Simulation summary

Task: estimate the r²SCAN+rVV10 result for a surface Al atom (bonded to 6 Ni and 4 Al, and to O of the adsorbate; 0.1 Å above the adsorbate-free surface's top heavy atom; one of 2 alike) beside intact adsorbed CF3COOH on clean NiAl(110) surface (coverage 1.08 × 10¹⁴ cm⁻²).
Answer: shortest Al-Ni bond distance 2.43 Å, longest Al–Ni bond 2.70 Å, shortest Al–Al bond 2.82 Å, largest bond length d(Al–Al) 3.01 Å and interatomic distance of the Al-O bond (substrate to adsorbate) 1.80 Å

Task: estimate the r²SCAN+rVV10//rev-vdW-DF2 result for the dissociation of adsorbed HCOOH into adsorbed HCOO and H on Cl-precovered Mo(110) (5.3 Cl atoms per nm²) (periodic surface cell of 1.12 square nanometres) (remark: the same calculation in rev-vdW-DF2 missed its lab check on clean surfaces' barriers; the layer rearranges into a higher form than its reference, and a lower one may exist; the barrier may be too high, as the path starts above the reactants' lowest state).
Answer: activation energy from the adsorbed reactant 0.70 eV and reverse activation energy relative to the separately adsorbed products 2.07 eV

Task: estimate the ωB97M-V//ωB97X-D3(BJ) result for the gas-phase abstraction Rh(C2H4)2(acac) + H → Rh(CH3C(O)CHC(CH2)O)(C2H4)2 + H2 (acac: acetylacetonate).
Answer: transmission coefficient κ (Eckart tunneling, highest TS, 100 °C) 4.6, transmission coefficient κ (Eckart tunneling, highest TS, 200 °C) 2.5, transmission coefficient κ (Eckart tunneling, highest TS, 300 °C) 1.9 and transmission coefficient κ (Eckart tunneling, highest TS, 400 °C) 1.6

Q: What does LAK on r²SCAN geometries give for an O atom (neighbours In at 2.16 Å (which has 6 O), In at 2.19 Å (6 O), In at 2.20 Å (4 O), In at 2.24 Å (6 O); 3.47 Å from the defect) at interstitial H (charge -1; as H on metal; nearest metals Zn at 1.8 Å, In at 1.8 Å, In at 2.6 Å, In at 3.2 Å and Ga at 3.3 Å) in InGaZnO$_{4}$ in the amorphous phase (remark: such values missed their lab check; a learned potential made the glass; usually not the lowest form at this charge; includes a lasting rearrangement of the glass)?
A: The C_Q(¹⁷O) is -0.98 MHz and the quadrupolar asymmetry parameter η$_{Q}$ is 0.39.

Task: estimate the HSE06 on r²SCAN+rVV10 geometries result for halite-type GaN with yttrium replacing 33.3% of the host cations (zero stress, one Ga$_{32}$Y$_{16}$N$_{48}$ special quasirandom structure (SQS)) (remark: the same calculation in r2SCAN+rVV10 missed its lab check).
Answer: energy relative to the wurtzite-type (B4) structure 454.9 meV per formula unit

Q: What does transition-state theory on HSE06-D3(BJ)//r²SCAN+rVV10 give for tetrakis(dimethylamido)hafnium adsorbed on a full inhibitor layer of pyrrole (bound by pyrrole + OH* → C4H4N* + H2O; 3.3 per nm²), less one molecule per cell, on amorphous HfO$_{2}$ surface with an OH density of 6.7 nm⁻² (in-plane cell area 1.19 nm², pressure of the gas 10 Pa) (remark: not checked against measurements; one patch of a glass that a learned potential made; with estimated vibrations)?
A: The log10(equilibrium coverage) of the molecularly adsorbed species at 250 °C, as a fraction of sites and with reactions neglected is -2.5.

Task: estimate the scalar-relativistic ωB97M-V result for a two-atom system of uncharged Ga and W in free space (lowest state found, classical two-body scattering using the repulsive portion of V(R), COM collision energy) (remark: not checked against measurements).
Answer: transport cross section at 100 eV 4.50 Å², transport cross section at 300 eV 2.88 Å², transport cross section at 1000 eV 1.64 Å² and transport cross section at 3000 eV 0.925 Å²

Task: estimate the LAK on r²SCAN geometries result for a hydroxyl's H at interstitial H (charge +1) in a-InGaZnO (In:Ga:Zn = 1:4:1) (remark: such values missed their lab check, which had only other elements; a learned potential made the glass; some sites include a lasting rearrangement of the glass).
Answer: mean magnitude of the ²H quadrupolar coupling constant C_Q over 8 sites 0.249 MHz, minimum magnitude of the ²H quadrupolar coupling constant C_Q over 8 sites 0.146 MHz, ²H nuclear quadrupole coupling constant C_Q (absolute value, maximum over 8 sites) 0.289 MHz and 1σ variation over 8 sites in the unsigned ²H NMR quadrupolar coupling C_Q 0.052 MHz

Q: What does rev-vdW-DF2 give for C substituting for one Sc atom at a depth of 2.6 Å in Al/Sc-terminated Al$_{3}$Sc(111) (structural relaxation displaces carbon from the site)?
A: The height h of C above the top atoms of the bare surface is -1.34 Å, the deviation of the carbon atom from the regular lattice position is 2.07 Å, the C–Al nearest-neighbour distance is 2.00 Å, the C–Sc nearest-neighbour distance is 2.12 Å, the net charge on carbon (Bader partitioning) is -2.87 e and the largest atomic displacement in the host lattice is 0.35 Å.

Q: What does r2SCAN give for oxygen vacancy in 1:3:6 amorphous In-Ga-Zn oxide (In:Ga:Zn cation ratio) (E$_{F}$ = E$_{CBM}$, μ = ½E(O$_{2}$)) (remark: a learned potential made the glass; not checked against measurements)?
A: The inter-sample standard deviation of the defect formation energy at its most stable site, charge +2 is 0.25 eV and the inter-sample standard deviation of the defect formation energy at its most stable site, charge 0 is 0.13 eV.

Q: What does r²SCAN+rVV10 give for one Au atom on free-standing monolayer 1H-WSe2 with a vacancy of one W and three of its Se neighbours (cut from the upper face) (at the transition state for passing through)?
A: The out-of-plane position relative to the sheet center plane is -1.48 Å, the Bader partial charge of gold is -0.30 e, the Au magnetic moment (Hirshfeld) is 0.03 μB, the total spin moment of the cell is 1 μB, the shortest Au-Se distance is 2.63 Å and the shortest Au-W distance is 2.68 Å.

Task: estimate the r²SCAN-D4//PBE0-D3(BJ) result for the gas-phase reaction In(NEtMe)3 + HF → InF(NEtMe)2 + HNEtMe (remark: not checked against measurements).
Answer: ΔH$_{rxn}$ at 298 K -78.4 kJ/mol

Task: estimate the PBEsol + Boltzmann transport with a constant mean free path result for BiReO$_{4}$ (Cmcm) (after r2SCAN structural relaxation, unit cell with a < c < b) (remark: not checked against measurements).
Answer: transverse orbital magnetoresistance ratio averaged over three axes for field times mean free path of 100 T nm 0.81 %, transverse orbital magnetoresistance ratio averaged over three axes for field times mean free path of 1000 T nm 28 %, orbital LMR at B × MFP = 100 T nm (mean of three axes) 0.64 % and orbital LMR at B × MFP = 1000 T nm (mean of three axes) 9.7 %

Q: What does r2SCAN give for tetragonal (P42/nmc) Hf0.5Zr0.5O2 with Ge on 6.25% of the cation sites (clamped to the polar phase's (111) plane at 0% biaxial strain, in its own lowest orientation, one quasi-random Hf15Zr15Ge2O64 cell) (remark: the same calculation in r2SCAN+rVV10 missed its lab check; the tetragonal cell is distorted, and is tetragonal only on average)?
A: The tr(ε^S)/3 (static, relative) is 39.2, the static relative permittivity perpendicular to the film plane, strain held fixed, 4-fold axis inclined about 55° to the normal is 42.8, the lowest principal static κ at fixed strain is 18.0, the middle principal static relative permittivity at fixed strain is 45.7 and the maximum principal static dielectric constant, strain-clamped is 53.8.

Q: What does r²SCAN+rVV10//rev-vdW-DF2 give for the reaction Ti(N(CH3)2)2(NH2)Cl2* → Ti(N(CH3)2)2Cl2* + NH2* on N/Ti-terminated TiN(100) (remark: the same calculation in rev-vdW-DF2 missed its lab check)?
A: The activation energy from the adsorbed reactant is 1.24 eV.

Q: What does RPBE//rev-vdW-DF2 give for HCHO adsorbed on the Si-terminated CoSi$_{2}$(111) surface precovered with 16.1 Si atoms/nm² (periodic surface cell of 1.12 square nanometres) (remark: the same calculation in rev-vdW-DF2 missed its lab check on clean surfaces)?
A: The ΔE$_{ads}$ (negative for stable adsorption) is -0.88 eV and the ΔΔE_ads vs. clean surface (positive = weaker binding) is -0.36 eV.

Task: estimate the PBE0-D3(BJ)/SMD//B3LYP-D4 with no outer waters result for the aqueous conversion of [Pb(H2PO4)(H2O)4]⁺ (roughly square pyramidal, singlet, ligand bound by 1 phosphoryl O, protonated at phosphoryl O ×2) to [Pb(H2PO4)(H2O)5]⁺ (pentagonal pyramidal, singlet, ligand bound by 1 phosphoryl O, protonated at phosphoryl O ×2) (balanced by liquid water; ligand, in any protonation state: phosphate) (remark: not checked against measurements).
Answer: standard free energy change ΔG° at 25 °C 9.6 kJ/mol

Q: What does r²SCAN + a wind-force scattering model give for the vacancy-mediated Si self-diffusion jump in NiSi (Pnma) (jump distance 3.16 Å, fractional displacement (-0.5, 0, 0.33)) (remark: this method missed its lab check; its sign is often wrong in transition metals)?
A: The electron-wind coefficient K = Z*$_{wind}$ ρ for current along the jump (negative for a push along the electron flow) is -36 μΩ-cm, the electron-wind coefficient K = Z*$_{wind}$ ρ for current along a (negative for a push along the electron flow) is -32 μΩ-cm and the product of resistivity and wind effective charge number, K, current along the c axis (negative if the atom is pushed with the electrons) is -43 μΩ-cm.

Q: What does PBE0-D3(BJ)/SMD//B3LYP-D4 give for the reaction HF + Si(OH)$_{2}$(NH$_{2}$)$_{2}$ → NH$_{3}$ + SiF(OH)$_{2}$(NH$_{2}$) in aqueous solution (undissociated species, c = 1 mol/L, pure H2O as implicit solvent only) (remark: checked against only a few measurements; the continuum hydrates HF too weakly)?
A: The Δ$_{r}$G(25 °C) is -82.2 kJ/mol.

Q: What does r2SCAN give for 3C-SiC (F-43m) with Ga on 3.7% of the Si sites (1.8×10²¹ cm⁻³) (periodic array of neutral dopants, at the undoped r2SCAN lattice, no spin-orbit coupling) (remark: not checked against measurements)?
A: The dopant-induced VB edge shift (host-core reference) is 0.200 eV, the Bloch character retained by the valence band edge is 77 %, the gallium character of the valence band edge is 7.4 %, the energy shift of the bottom of the conduction band on doping, with the cores of the host atoms lined up is 0.117 eV, the Bloch spectral weight of the CB edge is 98 % and the Ga-projected weight of the conduction-band edge is 2.4 %.

Q: What does transition-state theory on rev-vdW-DF2//r²SCAN+rVV10 give for the reaction N-H* + Ru(EtCp)2 → N-Ru(EtCp)* + EtCpH (Ru(EtCp)2 = bis(ethylcyclopentadienyl)ruthenium) at a full inhibitor layer of hexafluoroacetylacetone (enol) (bound by Hhfac + NH2* → C5HO2F6* + NH3; 1.7 per nm²) on NH$_{2}$/NH-terminated amorphous Si$_{3}$N$_{4}$ (4.3 NH$_{2}$/nm², 4.3 NH/nm²) (in-plane cell area 1.16 nm², pressure of the gas 10 Pa) (remark: not checked against measurements; its edge-sharing tetrahedra may be unusually reactive; one patch of a glass that a learned potential made; the slab has a lower form; with estimated vibrations)?
A: The Arrhenius activation energy of the reaction from the adsorbed state at 250 °C is 3.09 eV, the log10[k(250 °C)/s⁻¹] for the adsorbed precursor state reacting is -16.9, the log10 of the back-reaction rate constant in s⁻¹ at 250 °C is 8.7, the Arrhenius activation energy for desorption of the gaseous product at 250 °C is 1.18 eV, the base-10 logarithm of the product desorption rate constant in s⁻¹ at 250 °C is 7.0 and the decadic logarithm of the reaction probability per incident molecule at 250 °C is -32.4.

Q: What does r2SCAN give for polar orthorhombic (Pca21) HfO$_{2}$ with La on 12.5% of the cation sites and F on 6.25% of the anion sites (stress-free, single Hf$_{28}$La$_{4}$O$_{60}$F$_{4}$ special quasirandom structure, collective polarization reversal through the Pbcm intermediate with oxygen crossing the cation planes) (remark: not checked against measurements)?
A: The ferroelectric switching barrier is 158.1 meV per formula unit, the ΔE between final and initial polarization states, E$_{final}$ − E$_{initial}$, with dopants kept on their original sites is 20.9 meV per formula unit and the spontaneous polarisation along c, taken as half the switched charge is 66.2 μC/cm².

Task: estimate the r2SCAN result for Al$_{0.75}$Sc$_{0.25}$N in the zinc blende structure with magnesium occupying 18.8% of the cation sites and compensating vacancies at 6.25% of the nitrogen sites (zero stress, one Al$_{27}$Sc$_{12}$Mg$_{9}$N$_{45}$ special quasirandom structure (SQS)) (remark: not checked against measurements).
Answer: a-axis lattice parameter 4.588 Å

Task: estimate the B3LYP-D4/C-PCM result for Al-N cleavage by aqueous acetic acid in an Al(OH)$_{2}$(H$_{2}$O)-NHAl(OH)$_{2}$(H$_{2}$O) cluster representing AlN (3 added explicit waters, c(etchant) = 1 mol/L, via initial addition of the new group to the metal) (remark: this method missed its lab check; the metal has fewer neighbors than in many solids, so may react far more easily than its film; the metal may hold too few waters; ωB97M-V's barriers on metals are below measured ones; forms with a further bridge, which can be much lower, were left out).
Answer: ΔG at 25 °C from the lower to the upper of the two points defining the ωB97M-V barrier 49.2 kJ/mol

Task: estimate the ωB97M-V//ωB97X-D3(BJ) result for the unimolecular gas-phase decomposition of MgF(OH) to MgF + OH (remark: not checked against measurements).
Answer: bond dissociation energy D_0 4.65 eV

Q: What does r²SCAN+rVV10 give for polar orthorhombic (Pca21) Hf0.5Zr0.5O2 with In on 12.5% of the cation sites and compensating vacancies on 3.12% of the O sites (stress-free, one quasi-random Hf14Zr14In4O62 cell, uniform polarization reversal with the polar and spacer layers swapping roles) (remark: this method missed its lab check; real films switch at far lower fields)?
A: The intrinsic coercive field for forward switching, from the steepest slope of the energy path is 6.6 MV/cm and the intrinsic coercive field from the maximum slope of the switching path, backward is 4.9 MV/cm.

Task: estimate the ωB97M-V/C-PCM//B3LYP-D4 result for OH⁻ attack on an In(OH)$_{2}$(H$_{2}$O)-PH$_{2}$ cluster representing InP with In–P bond rupture in aqueous medium (hydrolytic pathway, 1 M etchant, 3 added explicit waters) (remark: this method missed its lab check; includes the metal's uptake of water; the metal may hold too few waters).
Answer: Gibbs free energy of the reactant complex relative to the separated reactants at 25 °C -59.0 kJ/mol, ΔG‡ of the first step (concerted In–O formation and In–P cleavage) measured from the separated reactants at 25 °C 68.1 kJ/mol, Gibbs energy of the intermediate relative to the separated reactants (with the bond broken and no new group other than water on the metal, 25 °C) 44.8 kJ/mol, ΔG of TS2 vs. separated reactants (H transfer, 25 °C) 49.3 kJ/mol and ΔG of the product complex vs. separated reactants (25 °C) -19.4 kJ/mol

Q: What does HSE06-D3(BJ)//r²SCAN+rVV10 give for the reaction [C7H17NO2Si]H* + MoCl5 → [C7H17NO2Si]MoCl4* + HCl at a full inhibitor layer of (3-aminopropyl)triethoxysilane (bound by APTES + H* → SiC7H18NO2* + C2H6O; 1.4 per nm²) on amorphous SiO$_{2}$ surface with an OH density of 4.1 nm⁻² (1.45 nm² periodic slab model) (remark: not checked against measurements; one patch of a glass that a learned potential made; the slab has a lower form)?
A: The ΔE$_{rxn}$ (separated reactants → adsorbed products) is -0.76 eV.

Task: estimate the optB88-vdW//rev-vdW-DF2 result for the reaction HF* + O* → OH* + F* on Ir(211) (remark: the same calculation in rev-vdW-DF2 missed its lab check).
Answer: E$_{a}$ relative to separately adsorbed reactants 0.04 eV

Task: estimate the HSE06-D3(BJ)//r²SCAN+rVV10 result for the reaction C3H9OSi* + H2O → C3H10OSi + OH* at a full inhibitor layer of (dimethylamino)trimethylsilane (bound by SiMe3(NMe2) + H* → SiC3H9* + C2H7N; 2.7 per nm²) on amorphous MoO3 with 4.1 OH per nm² (a model of molybdenum's native oxide) (1.46 nm² cell) (remark: r2SCAN+rVV10 missed its lab check on layers' densities and losses; a higher saddle may lie on the way; one patch of a glass that a learned potential made).
Answer: energy barrier with respect to the adsorbed state 0.32 eV and TS energy relative to separated reactants 0.03 eV

Task: estimate the ωB97X-D3(BJ) result for gaseous GaPhCl2⁺ (doublet, cation of: dichloro(phenyl)gallium).
Answer: r(Ga-C) (center to ligand) 1.972 Å, r(Ga-Cl) (center to ligand) 2.098 Å, C–Ga–Cl valence angle 117 degrees and ∠Cl–Ga–Cl 127 degrees

Q: What does dielectric-dependent range-separated hybrid r²SCAN give for Te-substitutional C in freestanding ML 2H-MoTe$_{2}$ (remark: the defect holds the carrier little better than the perfect sheet does; such values missed their lab check)?
A: The E(1-/2-) - E$_{VBM}$ is 1.99 eV, the E$_{CBM}$ - E(1-/2-) is -0.09 eV and the ε(-1/-2) − E$_{vac}$ is -3.41 eV.